compound & symmetry & functional & result \\
\hline
Br18 K1 Nb6 Y1 & R3 & r2SCAN+rVV10 & band center ε_4p − E_VBM of occupied Br states -3.62 eV \\
Ba1 Ni1 S4 U1 & P-1 & r2SCAN & band center ε_5f − E_VBM of occupied U states -0.95 eV; 3p orbital population per S atom (occupied states) 4.7; band center ε_3p − E_VBM of occupied S states -3.06 eV \\
Bi2 Br8 Mn1 & C2/m & r2SCAN+U+rVV10 & band center ε_4p − E_VBM of occupied Br states -2.04 eV \\
Rb2 Si1 Te3 & P-1 & r2SCAN+rVV10 & band center ε_5p − E_VBM of occupied Te states -1.42 eV \\
Br5 Cs2 Hf1 I1 & I4mm & r2SCAN+rVV10 & band center ε_4p − E_VBM of occupied Br states -1.88 eV \\
Cs2NaUCl6 & Fm-3m & r2SCAN+U & band center ε_3p − E_VBM of occupied Cl states -4.18 eV \\
RbBiCl14 & P1 & r2SCAN+rVV10 & band center ε_3p − E_VBM of occupied Cl states -2.12 eV \\
Na2BaCeCl8 & P2/m & r2SCAN+rVV10 & band center ε_3p − E_VBM of occupied Cl states -1.83 eV \\